Calculated properties

Compound & Space group & System & Functional & Remark & Result \\
\hline
B2 AlRh & - & in the unit cell of FeRh & DFT-PBE & doubtful & D(E) averaged from about 0.2 eV below to about 0.2 eV above EF 0.283 states/eV per atom \\
Bi4 Ga1 In3 & Pmm2 & ε_biax = +1.2% in the (100) plane & DFT-PBEsol & - & D(E) averaged from about 0.2 eV below to about 0.2 eV above EF 0.276 states/eV per atom; strain-induced change in total energy 0.685 meV/atom; mean in-plane stress (negative in compression) 0.405 GPa \\
Mo1 Nb1 Se4 & - & atomically thin sheet & RPBE & - & D(E) averaged from about 0.2 eV below to about 0.2 eV above EF 0.640 states/eV per atom \\
As1 B3 Ga2 N4 & R3m & (0001) in-plane biaxial strain of +2.4%, no out-of-plane cell relaxation & DFT-PBE & - & D(E) averaged from about 0.2 eV below to about 0.2 eV above EF 0.122 states/eV per atom \\
δ-TiH2 & Fm-3m & - & DFT-r2SCAN & doubtful: the average over energy may be far from the value at the Fermi level itself, and can even change the other way & D(E) averaged from about 0.2 eV below to about 0.2 eV above EF 0.556 states/eV per atom \\
WC-type MoN & P-6m2 & - & DFT-PBEsol & - & D(E) averaged from about 0.2 eV below to about 0.2 eV above EF 0.529 states/eV per atom; avg. Fermi velocity vF 6.443 10⁵ m/s \\
N2 Ti1 Zr1 & P4/mmm & - & DFT-PBEsol & - & D(E) averaged from about 0.2 eV below to about 0.2 eV above EF 0.405 states/eV per atom; avg. Fermi velocity vF 7.491 10⁵ m/s; Hill-averaged shear modulus GH 171.1 GPa; E_VRH 425.7 GPa; C11 497.5 GPa; C12 205.8 GPa \\
Al2 Co1 Rh1 & P4/mmm & - & DFT-PBEsol & - & D(E) averaged from about 0.2 eV below to about 0.2 eV above EF 0.395 states/eV per atom; avg. Fermi velocity vF 3.301 10⁵ m/s; spin polarisation in the vicinity of the Fermi level 14.70 %; maximum spin magnetic moment on a single atom 0.172 Bohr magnetons \\
Ga2 Hg2 Mn1 & Fmmm & - & DFT-PBEsol & not the ground state & D(E) averaged from about 0.2 eV below to about 0.2 eV above EF 0.525 states/eV per atom; spin polarisation in the vicinity of the Fermi level -82.00 %; maximum spin magnetic moment on a single atom 1.303 Bohr magnetons \\
Ru1 Si2 & Fm-3m & in the unit cell of CoSi2 & WC & - & D(E) averaged from about 0.2 eV below to about 0.2 eV above EF 0.589 states/eV per atom; avg. Fermi velocity vF 6.588 10⁵ m/s \\
As1 Mo1 P1 & Cmc2_1 & [100] axis strained uniaxially by +1.2% & DFT-PBE & - & D(E) averaged from about 0.2 eV below to about 0.2 eV above EF 0.190 states/eV per atom; strain-induced change in total energy 1.584 meV/atom; uniaxial stress (tension positive) 2.662 GPa \\
VIrSi2 & Pmc21 & on the lattice of TiIrSi2 & DFT (LDA) & - & D(E) averaged from about 0.2 eV below to about 0.2 eV above EF 0.607 states/eV per atom \\
rock-salt TiN & Fm-3m & - & AM05 & - & D(E) averaged from about 0.2 eV below to about 0.2 eV above EF 0.389 states/eV per atom; avg. Fermi velocity vF 7.534 10⁵ m/s \\
Al2 C1 N1 Zr4 & P-3m1 & in the unit cell of Ti4Al2CN & vdW-DF-C09 & - & D(E) averaged from about 0.2 eV below to about 0.2 eV above EF 0.442 states/eV per atom \\
Co1 P1 S3 & C2/m & - & DFT (LDA) & - & D(E) averaged from about 0.2 eV below to about 0.2 eV above EF 0.361 states/eV per atom \\
Cr1 Re1 S4 & P-6m2 & - & DFT-PBE & - & D(E) averaged from about 0.2 eV below to about 0.2 eV above EF 0.633 states/eV per atom \\